Calculated properties

compound	case	method	incipient Si–Cl bond distance [Å]	Mayer bond order (MBO) of the Si–Cl bond being formed
TS of the ligand exchange SnHCl(g) + SiH₄(g) → SnH₂(g) + SiH₃Cl(g)	on the singlet surface	ωB97X-D3(BJ)	2.34	0.64